reaction Ru(dmpd)* + O* → Ru(CH3C(CH2)CC(CH2)CH3)* + OH* on Ru(10-11), dmpd: 2,4-dimethylpentadienyl
functional: harmonic transition-state theory on r²SCAN+rVV10//rev-vdW-DF2
remark: the same calculation in rev-vdW-DF2 missed its lab check on barriers
log10 of the site-normalized forward rate constant in s⁻¹ at unit coverages, 200 °C: -3.7
log10 of the site-normalized forward rate constant in s⁻¹ at unit coverages, 300 °C: -0.6
log10 of the site-normalized forward rate constant in s⁻¹ at unit coverages, 400 °C: 1.5
log10 of the backward rate constant in site⁻¹ s⁻¹ at 300 °C and unit coverages: 1.5

reaction Ti(C6H6)* → Ti(cyclo[CCHCHCHCHCH])* + H* on Si-terminated C49-TiSi2(021) (axes a < c < b)
functional: harmonic transition-state theory on RPBE//rev-vdW-DF2
log10 of the rate constant of the forward reaction in s⁻¹ at 200 °C: -8.4
log10 of the rate constant of the forward reaction in s⁻¹ at 300 °C: -4.7
log10 of the rate constant of the forward reaction in s⁻¹ at 400 °C: -2.1
log10 of the backward rate constant in site⁻¹ s⁻¹ at 300 °C and unit coverages: -0.6

surface reaction MoOBr<sub>4</sub>(a) → MoOBr<sub>3</sub>(a) + Br(a) on the Si termination of hexagonal MoSi<sub>2</sub>(10-11)
functional: harmonic transition-state theory on rev-vdW-DF2
remark: this method missed its lab check on barriers; the surface itself rearranges
log10 of the rate constant of the forward reaction in s⁻¹ at 200 °C: 11.9
log10 of the rate constant of the forward reaction in s⁻¹ at 300 °C: 12.0
log10 of the rate constant of the forward reaction in s⁻¹ at 400 °C: 12.1
log10 of the backward rate constant in site⁻¹ s⁻¹ at 300 °C and unit coverages: 2.2
log10 of the reactive sticking coefficient at 300 °C: 0.0

CH<sub>3</sub>N(CH<sub>3</sub>)CHO* dissociation to CH<sub>3</sub>N(CH<sub>3</sub>)CO* + H* at the (111) surface of copper
functional: harmonic transition-state theory on r²SCAN+rVV10//rev-vdW-DF2
remark: the same calculation in rev-vdW-DF2 missed its lab check on barriers
log10 of the rate constant of the forward reaction in s⁻¹ at 200 °C: 3.9
log10 of the rate constant of the forward reaction in s⁻¹ at 300 °C: 5.5
log10 of the rate constant of the forward reaction in s⁻¹ at 400 °C: 6.6
log10 of the backward rate constant in site⁻¹ s⁻¹ at 300 °C and unit coverages: 6.5
log10 of the reactive sticking coefficient at 300 °C: -3.8

the reaction CHNH2* → NH2* + CH* on Co/Si-terminated CoSi2(110)
functional: harmonic transition-state theory on rev-vdW-DF2
remark: this method missed its lab check on barriers
log10 of the rate constant of the forward reaction in s⁻¹ at 200 °C: 1.3
log10 of the rate constant of the forward reaction in s⁻¹ at 300 °C: 3.4
log10 of the rate constant of the forward reaction in s⁻¹ at 400 °C: 4.9
log10 of the backward rate constant in site⁻¹ s⁻¹ at 300 °C and unit coverages: -3.9

the reaction Al(C2H5)(Cp)* → Al(Cp)* + C2H5* on Al-terminated Al3Ti(110)
functional: harmonic transition-state theory on RPBE//rev-vdW-DF2
remark: the saddle has no imaginary mode on a rigid slab
log10 of the rate constant of the forward reaction in s⁻¹ at 200 °C: 11.5
log10 of the rate constant of the forward reaction in s⁻¹ at 300 °C: 11.6
log10 of the rate constant of the forward reaction in s⁻¹ at 400 °C: 11.7
log10 of the backward rate constant in site⁻¹ s⁻¹ at 300 °C and unit coverages: 8.3

dissociation of adsorbed Si<sub>3</sub>H<sub>8</sub> into adsorbed SiH<sub>3</sub>SiH<sub>2</sub>SiH<sub>2</sub> and adsorbed H on the Ru/Si-terminated (110) surface of CsCl-type RuSi
functional: harmonic transition-state theory on r²SCAN+rVV10//rev-vdW-DF2
remark: the same calculation in rev-vdW-DF2 missed its lab check on barriers; an adsorbate has partly split; the surface itself rearranges; it probably has a faster way to split
log10 of the rate constant of the forward reaction in s⁻¹ at 200 °C: 4.5
log10 of the rate constant of the forward reaction in s⁻¹ at 300 °C: 5.9
log10 of the rate constant of the forward reaction in s⁻¹ at 400 °C: 6.8
log10 of the backward rate constant in site⁻¹ s⁻¹ at 300 °C and unit coverages: 7.0

surface reaction TaF<sub>5</sub>* + H* → TaF<sub>4</sub>* + HF* on the Si-terminated TaSi<sub>2</sub>(10-12) surface
functional: harmonic transition-state theory on optB88-vdW//rev-vdW-DF2
remark: the same calculation in rev-vdW-DF2 missed its lab check on barriers; the barrier may be too low, as DFT didn't follow the whole path
log10 of the site-normalized forward rate constant in s⁻¹ at unit coverages, 200 °C: -5.5
log10 of the site-normalized forward rate constant in s⁻¹ at unit coverages, 300 °C: -2.2
log10 of the site-normalized forward rate constant in s⁻¹ at unit coverages, 400 °C: 0.1
log10 of the backward rate constant in site⁻¹ s⁻¹ at 300 °C and unit coverages: 6.3

the reaction dmap* → CH3N(CH3)CH2CH(CH2)O* + H* on Al-terminated θ-CuAl2(001), dmap: 1-dimethylamino-2-propoxide
functional: harmonic transition-state theory on optB88-vdW//rev-vdW-DF2
remark: the same calculation in rev-vdW-DF2 missed its lab check on barriers
log10 of the rate constant of the forward reaction in s⁻¹ at 200 °C: -2.9
log10 of the rate constant of the forward reaction in s⁻¹ at 300 °C: -0.1
log10 of the rate constant of the forward reaction in s⁻¹ at 400 °C: 1.9

the reaction SiClI2* → SiI2* + Cl* on Si-terminated TiSi(210) (axes b < c < a)
functional: harmonic transition-state theory on rev-vdW-DF2
remark: this method missed its lab check on barriers; only an estimate, as no saddle converged
log10 of the rate constant of the forward reaction in s⁻¹ at 200 °C: 12.9
log10 of the rate constant of the forward reaction in s⁻¹ at 300 °C: 13.0
log10 of the rate constant of the forward reaction in s⁻¹ at 400 °C: 13.0

reaction Ti(N(CH3)2)2(CH3)Cl* + H* → Ti(N(CH3)2)2Cl* + CH4* on Al-terminated γ-TiAl(110)
functional: harmonic transition-state theory on RPBE//rev-vdW-DF2
log10 of the site-normalized forward rate constant in s⁻¹ at unit coverages, 200 °C: 1.5
log10 of the site-normalized forward rate constant in s⁻¹ at unit coverages, 300 °C: 3.7
log10 of the site-normalized forward rate constant in s⁻¹ at unit coverages, 400 °C: 5.2
log10 of the backward rate constant in site⁻¹ s⁻¹ at 300 °C and unit coverages: -7.1

reaction Mo((CH3)3CN)2(N(CH3)2)2* + O* → Mo(CH3C(CH2)(CH3)N)((CH3)3CN)(N(CH3)2)2* + OH* on Mo(111)
functional: harmonic transition-state theory on optB88-vdW//rev-vdW-DF2
remark: the same calculation in rev-vdW-DF2 missed its lab check on barriers
log10 of the site-normalized forward rate constant in s⁻¹ at unit coverages, 200 °C: 5.1
log10 of the site-normalized forward rate constant in s⁻¹ at unit coverages, 300 °C: 6.4
log10 of the site-normalized forward rate constant in s⁻¹ at unit coverages, 400 °C: 7.4
log10 of the backward rate constant in site⁻¹ s⁻¹ at 300 °C and unit coverages: 8.6

reaction Al(CH3)3* → Al(CH3)2* + CH3* on Al/Ni-terminated NiAl(110) precovered with 2.4 acac per nm², 1.64 nm² cell, acac: acetylacetonate
functional: harmonic transition-state theory on RPBE//rev-vdW-DF2
remark: may be too fast, as any rise to the separated fragments isn't counted; the reactant is unbound in this method, so this means little
log10 of the rate constant of the forward reaction in s⁻¹ at 200 °C: 10.6
log10 of the rate constant of the forward reaction in s⁻¹ at 300 °C: 11.1
log10 of the rate constant of the forward reaction in s⁻¹ at 400 °C: 11.4

reaction cyclo[C(CH2CH3)(Si)CHCHCHCH]* → (EtCp)* + Si* on Ni/Si-terminated NiSi(010) (axes b < a < c)
functional: harmonic transition-state theory on optB88-vdW//rev-vdW-DF2
remark: the same calculation in rev-vdW-DF2 missed its lab check on barriers
log10 of the rate constant of the forward reaction in s⁻¹ at 200 °C: 8.4
log10 of the rate constant of the forward reaction in s⁻¹ at 300 °C: 9.3
log10 of the rate constant of the forward reaction in s⁻¹ at 400 °C: 10.0
log10 of the backward rate constant in site⁻¹ s⁻¹ at 300 °C and unit coverages: 5.6

reaction Ir(EtCp)(CO)2* → Ir(EtCp)(CO)* + CO* on Ir(111)
functional: harmonic transition-state theory on RPBE//rev-vdW-DF2
log10 of the rate constant of the forward reaction in s⁻¹ at 200 °C: 13.0
log10 of the rate constant of the forward reaction in s⁻¹ at 300 °C: 13.1
log10 of the rate constant of the forward reaction in s⁻¹ at 400 °C: 13.1
log10 of the backward rate constant in site⁻¹ s⁻¹ at 300 °C and unit coverages: 2.1
log10 of the reactive sticking coefficient at 300 °C: 0.0

RhCl(PF3)2(ads) → Rh(PF3)2(ads) + Cl(ads) on the Rh(111) surface
functional: harmonic transition-state theory on optB88-vdW//rev-vdW-DF2
remark: the same calculation in rev-vdW-DF2 missed its lab check on barriers; it probably has a faster way to split
log10 of the rate constant of the forward reaction in s⁻¹ at 200 °C: 12.3
log10 of the rate constant of the forward reaction in s⁻¹ at 300 °C: 12.5
log10 of the rate constant of the forward reaction in s⁻¹ at 400 °C: 12.5
log10 of the backward rate constant in site⁻¹ s⁻¹ at 300 °C and unit coverages: 11.8
log10 of the reactive sticking coefficient at 300 °C: 0.0

decomposition of adsorbed SiH<sub>3</sub>N(C(CH<sub>3</sub>)(NCH<sub>3</sub>))(CH<sub>3</sub>) to adsorbed N,N'-dimethylacetamidinate and adsorbed SiH<sub>3</sub> over the Co/Si-terminated (100) surface of CoSi, Me-amd: N,N'-dimethylacetamidinate
functional: harmonic transition-state theory on r²SCAN+rVV10//rev-vdW-DF2
remark: the same calculation in rev-vdW-DF2 missed its lab check on barriers; it probably has a faster way to split; only an estimate, as no saddle converged; the slab's lower magnetic state isn't used
log10 of the rate constant of the forward reaction in s⁻¹ at 200 °C: 11.3
log10 of the rate constant of the forward reaction in s⁻¹ at 300 °C: 11.5
log10 of the rate constant of the forward reaction in s⁻¹ at 400 °C: 11.7
log10 of the backward rate constant in site⁻¹ s⁻¹ at 300 °C and unit coverages: 6.6
log10 of the reactive sticking coefficient at 300 °C: 0.0

CH<sub>2</sub>C(O)O* → CH<sub>2</sub>* + CO<sub>2</sub>* on Co(0001)
functional: harmonic transition-state theory on optB88-vdW//rev-vdW-DF2
remark: the same calculation in rev-vdW-DF2 missed its lab check on barriers
log10 of the rate constant of the forward reaction in s⁻¹ at 200 °C: 6.1
log10 of the rate constant of the forward reaction in s⁻¹ at 300 °C: 7.3
log10 of the rate constant of the forward reaction in s⁻¹ at 400 °C: 8.2
log10 of the backward rate constant in site⁻¹ s⁻¹ at 300 °C and unit coverages: 6.6

reaction Ni(CH3NC(CH2)NCH3)(Me-amd)* → Ni(Me-amd)* + CH3NC(CH2)NCH3* on Si-terminated NiSi2(111), Me-amd: N,N'-dimethylacetamidinate
functional: harmonic transition-state theory on rev-vdW-DF2
remark: this method missed its lab check on barriers
log10 of the rate constant of the forward reaction in s⁻¹ at 200 °C: 10.8
log10 of the rate constant of the forward reaction in s⁻¹ at 300 °C: 11.0
log10 of the rate constant of the forward reaction in s⁻¹ at 400 °C: 11.2
log10 of the backward rate constant in site⁻¹ s⁻¹ at 300 °C and unit coverages: 2.5

BHBr<sub>2</sub>* dissociation to BHBr* + Br* at the (110) surface of tungsten
functional: harmonic transition-state theory on rev-vdW-DF2
remark: this method missed its lab check on barriers
log10 of the rate constant of the forward reaction in s⁻¹ at 200 °C: 12.1
log10 of the rate constant of the forward reaction in s⁻¹ at 300 °C: 12.2
log10 of the rate constant of the forward reaction in s⁻¹ at 400 °C: 12.3
log10 of the backward rate constant in site⁻¹ s⁻¹ at 300 °C and unit coverages: 2.2
log10 of the reactive sticking coefficient at 300 °C: 0.0

breakdown of CNH<sub>2</sub> already adsorbed on Si-terminated NbSi<sub>2</sub>(10-12) into NH<sub>2</sub>* and adsorbed C
functional: harmonic transition-state theory on r²SCAN+rVV10//rev-vdW-DF2
remark: the same calculation in rev-vdW-DF2 missed its lab check on barriers; the surface itself rearranges
log10 of the rate constant of the forward reaction in s⁻¹ at 200 °C: 1.2
log10 of the rate constant of the forward reaction in s⁻¹ at 300 °C: 3.3
log10 of the rate constant of the forward reaction in s⁻¹ at 400 °C: 4.8

the reaction Mo(NH)(OH)* → Mo(H2O)N* on Mo/N-terminated β-Mo2N(001)
functional: harmonic transition-state theory on r²SCAN+rVV10//rev-vdW-DF2
remark: the same calculation in rev-vdW-DF2 missed its lab check on barriers
log10 of the rate constant of the forward reaction in s⁻¹ at 200 °C: -11.3
log10 of the rate constant of the forward reaction in s⁻¹ at 300 °C: -6.9
log10 of the rate constant of the forward reaction in s⁻¹ at 400 °C: -3.9
300 °C reverse rate constant, log10(k/s⁻¹): 5.6

the reaction MoBr4* → MoBr3* + Br* on Si-terminated Mo3Si(110)
functional: harmonic transition-state theory on RPBE//rev-vdW-DF2
remark: it probably has a faster way to split
log10 of the rate constant of the forward reaction in s⁻¹ at 200 °C: 9.5
log10 of the rate constant of the forward reaction in s⁻¹ at 300 °C: 10.0
log10 of the rate constant of the forward reaction in s⁻¹ at 400 °C: 10.4
log10 of the backward rate constant in site⁻¹ s⁻¹ at 300 °C and unit coverages: 4.9
log10 of the reactive sticking coefficient at 300 °C: 0.0

splitting of Ir(CH<sub>2</sub>CHCH<sub>2</sub>)(CO)* into Ir(CO)* + CH<sub>2</sub>CHCH<sub>2</sub>* on the mixed aluminum/iridium-terminated IrAl(110) surface
functional: harmonic transition-state theory on RPBE//rev-vdW-DF2
log10 of the rate constant of the forward reaction in s⁻¹ at 200 °C: -1.5
log10 of the rate constant of the forward reaction in s⁻¹ at 300 °C: 1.0
log10 of the rate constant of the forward reaction in s⁻¹ at 400 °C: 2.7
log10 of the backward rate constant in site⁻¹ s⁻¹ at 300 °C and unit coverages: 5.2

CH<sub>3</sub>CO* → CH<sub>3</sub>* + CO* on Pt(111)
functional: harmonic transition-state theory on optB88-vdW//rev-vdW-DF2
remark: the same calculation in rev-vdW-DF2 missed its lab check on barriers
log10 of the rate constant of the forward reaction in s⁻¹ at 200 °C: -0.8
log10 of the rate constant of the forward reaction in s⁻¹ at 300 °C: 1.7
log10 of the rate constant of the forward reaction in s⁻¹ at 400 °C: 3.4
log10 of the backward rate constant in site⁻¹ s⁻¹ at 300 °C and unit coverages: -4.2

decomposition of adsorbed SiCl<sub>2</sub>OC(CH<sub>3</sub>)(CHC(CH<sub>3</sub>)(O)) to adsorbed SiClOC(CH<sub>3</sub>)(CHC(CH<sub>3</sub>)(O)) and an adsorbed chlorine atom on the silicon-terminated (011) surface of IrSi (indexed with b < a < c)
functional: harmonic transition-state theory on rev-vdW-DF2
remark: this method missed its lab check on barriers
log10 of the rate constant of the forward reaction in s⁻¹ at 200 °C: 11.4
log10 of the rate constant of the forward reaction in s⁻¹ at 300 °C: 11.6
log10 of the rate constant of the forward reaction in s⁻¹ at 400 °C: 11.8
log10 of the backward rate constant in site⁻¹ s⁻¹ at 300 °C and unit coverages: 2.5

dissociation of adsorbed CH<sub>3</sub>F into adsorbed CH<sub>3</sub> and F on the N/Ti-terminated TiN(100) surface
functional: harmonic transition-state theory on RPBE//rev-vdW-DF2
log10 of the rate constant of the forward reaction in s⁻¹ at 200 °C: 7.2
log10 of the rate constant of the forward reaction in s⁻¹ at 300 °C: 8.2
log10 of the rate constant of the forward reaction in s⁻¹ at 400 °C: 9.0
log10 of the backward rate constant in site⁻¹ s⁻¹ at 300 °C and unit coverages: -8.4
log10 of the reactive sticking coefficient at 300 °C: -7.7

the reaction Ru(cyclo[CCHCHCHCH])(Cp)* → Ru(Cp)* + cyclo[CCHCHCHCH]* on Al-terminated RuAl(100)
functional: harmonic transition-state theory on r²SCAN+rVV10//rev-vdW-DF2
remark: the same calculation in rev-vdW-DF2 missed its lab check on barriers
log10 of the rate constant of the forward reaction in s⁻¹ at 200 °C: 5.5
log10 of the rate constant of the forward reaction in s⁻¹ at 300 °C: 6.8
log10 of the rate constant of the forward reaction in s⁻¹ at 400 °C: 7.7
log10 of the backward rate constant in site⁻¹ s⁻¹ at 300 °C and unit coverages: 7.6

*Ta(C<sub>2</sub>H<sub>5</sub>)(CH<sub>3</sub>)<sub>3</sub>Cl → *Ta(CH<sub>3</sub>)<sub>3</sub>Cl + *C<sub>2</sub>H<sub>5</sub> on the Al-terminated (110) facet of Al<sub>3</sub>Ta
functional: harmonic transition-state theory on RPBE//rev-vdW-DF2
log10 of the rate constant of the forward reaction in s⁻¹ at 200 °C: 9.1
log10 of the rate constant of the forward reaction in s⁻¹ at 300 °C: 9.7
log10 of the rate constant of the forward reaction in s⁻¹ at 400 °C: 10.1
log10 of the backward rate constant in site⁻¹ s⁻¹ at 300 °C and unit coverages: -3.6

the reaction Ta(NH)Br5* → Ta(HBr)NBr4* on N-terminated ε-TaN(10-11)
functional: harmonic transition-state theory on rev-vdW-DF2
remark: this method missed its lab check on barriers; only an estimate, as no saddle converged
log10 of the rate constant of the forward reaction in s⁻¹ at 200 °C: 3.4
log10 of the rate constant of the forward reaction in s⁻¹ at 300 °C: 5.4
log10 of the rate constant of the forward reaction in s⁻¹ at 400 °C: 6.8
300 °C reverse rate constant, log10(k/s⁻¹): 11.9

elementary step cyclo[C(CH<sub>2</sub>CH<sub>3</sub>)(SiI<sub>2</sub>)CHCHCHCH]* ⟶ cyclo[C(CH<sub>2</sub>CH<sub>3</sub>)(SiI)CHCHCHCH]* + I* on the Ni-terminated (100) facet of δ-Ni<sub>2</sub>Si in the cell setting b < a < c
functional: harmonic transition-state theory on optB88-vdW//rev-vdW-DF2
remark: the same calculation in rev-vdW-DF2 missed its lab check on barriers
log10 of the rate constant of the forward reaction in s⁻¹ at 200 °C: 10.4
log10 of the rate constant of the forward reaction in s⁻¹ at 300 °C: 10.7
log10 of the rate constant of the forward reaction in s⁻¹ at 400 °C: 10.9
log10 of the backward rate constant in site⁻¹ s⁻¹ at 300 °C and unit coverages: 6.6